First-principles data

GGA-PBEsol predicts that NiO$_6$V$_2$ (space group C2/m) (remark: doubtful) has a harmonic average of the effective mass of holes over crystal directions of 3.141 m₀. GGA-PBEsol predicts that BaBr$_4$I$_4$Sr$_3$ (space group I4mm) (remark: doubtful) has a harmonic average of the effective mass of holes over crystal directions of 1.213 m₀. MN15-L gives AlAuS$_2$ (space group R-3m) a harmonic average of the effective mass of holes over crystal directions of 0.651 m₀. HSE gives LuAgOS (space group Cmme) (remark: doubtful) a harmonic average of the effective mass of holes over crystal directions of 0.473 m₀. AM05 predicts that BaPb$_2$Te$_3$ (space group P-3m1) has a harmonic average of the effective mass of holes over crystal directions of 0.271 m₀. mBEEF gives IrSiV (space group F-43m) (remark: doubtful) a harmonic average of the effective mass of holes over crystal directions of 0.836 m₀. r²SCAN predicts that HI$_3$Rb$_4$ (space group Pm-3m) (remark: doubtful) has a harmonic average of the effective mass of holes over crystal directions of 6.270 m₀. LDA gives LuO$_6$SbZr (space group P312) (remark: doubtful) a harmonic average of the effective mass of holes over crystal directions of 2.156 m₀.